Computed values

- Se₅TaV (Pm, monoclinic), in the TaNbSe₅ lattice: PBE ⟨dNN⟩ 2.495 Å, average distance from the V site to its 6 nearest neighbors 2.570 Å
- ZrTe₂ (zirconium ditelluride) (I4₁/amd, tetragonal), in the SnTe₂ lattice: PBEsol ⟨dNN⟩ 2.892 Å, average distance from the Zr site to its 6 nearest neighbors 2.892 Å
- FeNi₃Pd₃Pt (P4̄m2, tetragonal), in the FeCo₃PtNi₃ lattice: PBEsol ⟨dNN⟩ 2.436 Å, average distance from the Pd site to its 12 nearest neighbors 2.529 Å
- GeSb₂SeTe₃, sheet, +1% uniaxial strain along the shortest lattice vector: PBEsol ⟨dNN⟩ 2.911 Å, vertical distance between the top and bottom atoms 10.59 Å, shortest Te–neighbor distance in the first coordination shell 2.778 Å, d_max from Te to its first coordination shell 3.179 Å, resulting in-plane strain in the transverse direction -0.236 %
- FeLa₂O₆Sc (R3̄, rhombohedral), +3% strain along [0001], no Poisson relaxation: PBE (remark: doubtful: the cells may be in different spin or electronic states, so their differences needn't come from the stated change) ⟨dNN⟩ 2.079 Å, shortest La–neighbor distance in the first coordination shell 2.397 Å, d_max from La to its first coordination shell 2.397 Å
- CdCl2 (R-3m), +1.5% shear strain between [1-100] and [0001]: r²SCAN+D3(BJ) ⟨dNN⟩ 2.639 Å, shortest Cd–neighbor distance in the first coordination shell 2.639 Å, d_max from Cd to its first coordination shell 2.643 Å
- NbSe₂ (niobium diselenide), sheet, strained -0.5% along both in-plane axes: r²SCAN ⟨dNN⟩ 2.602 Å, vertical distance between the top and bottom atoms 3.331 Å, shortest Se–neighbor distance in the first coordination shell 2.602 Å, d_max from Se to its first coordination shell 2.602 Å
- Sc3Al2N5 (R-3m), +1.5% shear strain between [1-100] and [0001]: PBEsol ⟨dNN⟩ 2.121 Å, shortest Al–neighbor distance in the first coordination shell 2.076 Å, d_max from Al to its first coordination shell 2.107 Å
- CuAu-ordered AlGaN₂, under +1.5% shear between [110] and [001]: PBEsol ⟨dNN⟩ 1.905 Å, shortest N–neighbor distance in the first coordination shell 1.892 Å, d_max from N to its first coordination shell 1.952 Å
- HfSnSe4 (C2/m), +3.6% biaxial strain in the (100) plane, other dimensions held: PBE+D3(BJ) ⟨dNN⟩ 2.701 Å, shortest Sn–neighbor distance in the first coordination shell 2.734 Å, d_max from Sn to its first coordination shell 2.842 Å
- O₉Pb₃Sn₂Zr (P4mm, tetragonal), in the Pb₃ZrTi₂O₉ lattice: PBEsol ⟨dNN⟩ 2.099 Å
- InSnTe₂ (P4/mmm, tetragonal), +1% (001) biaxial strain, out-of-plane dimension fixed: r²SCAN ⟨dNN⟩ 3.142 Å, shortest Te–neighbor distance in the first coordination shell 3.142 Å, d_max from Te to its first coordination shell 3.189 Å
- Al₅N₆Sc (R32, rhombohedral), in the GaAl₅N₆ lattice: PBE ⟨dNN⟩ 1.893 Å, average distance from the Sc site to its 5 nearest neighbors 2.100 Å
- Cl₆NiTi (R3, rhombohedral), +3% (0001) biaxial strain, out-of-plane dimension fixed: rev-vdW-DF2 ⟨dNN⟩ 2.366 Å, shortest Ti–neighbor distance in the first coordination shell 2.361 Å, d_max from Ti to its first coordination shell 2.363 Å
- zinc-blende GaAs (F-43m), -4.5% uniaxial strain along [111], other dimensions held: PBE ⟨dNN⟩ 2.423 Å, shortest As–neighbor distance in the first coordination shell 2.423 Å, d_max from As to its first coordination shell 2.462 Å
- CoPdPt (Imm2, orthorhombic), in the FeCoPd lattice: PBEsol ⟨dNN⟩ 2.528 Å, average distance from the Pt site to its 12 nearest neighbors 2.600 Å
- Ba3SrTa2O9 (P-3m1), -4.5% biaxial strain in the (0001) plane, other dimensions held: LDA ⟨dNN⟩ 2.117 Å, shortest O–neighbor distance in the first coordination shell 1.877 Å, d_max from O to its first coordination shell 2.024 Å
- C14 Laves phase TiFe2 (P63/mmc), +2% biaxial strain in the (11-20) plane, other dimensions held: PBEsol ⟨dNN⟩ 2.456 Å, shortest Ti–neighbor distance in the first coordination shell 2.732 Å, d_max from Ti to its first coordination shell 2.893 Å
- CuPt (P6̄m2, hexagonal): PBEsol (remark: doubtful) ⟨dNN⟩ 2.650 Å
- CuHfN2 (P3m1), -4.5% uniaxial strain along [0001], other dimensions held: PBE ⟨dNN⟩ 1.980 Å, shortest Cu–neighbor distance in the first coordination shell 1.881 Å, d_max from Cu to its first coordination shell 2.061 Å
- LaMnSi2 (Cmcm), +3.6% biaxial strain in the (100) plane, other dimensions held: PBE ⟨dNN⟩ 2.624 Å, shortest Mn–neighbor distance in the first coordination shell 2.424 Å, d_max from Mn to its first coordination shell 2.435 Å
- CdO₃Zn₂ (P3m1, trigonal), in the MgZn₂O₃ lattice: PBE ⟨dNN⟩ 1.959 Å, average distance from the Cd site to its 4 nearest neighbors 2.119 Å
- In2ScAlN4 (R3m), on the lattice of Y2ScAlN4: PBEsol ⟨dNN⟩ 2.264 Å, average distance from the In site to its 6 nearest neighbors 2.350 Å
- MoCrGe2S2 (P2/m), +3% biaxial strain in the (001) plane, other dimensions held: PBEsol ⟨dNN⟩ 2.399 Å, shortest S–neighbor distance in the first coordination shell 2.257 Å, d_max from S to its first coordination shell 2.357 Å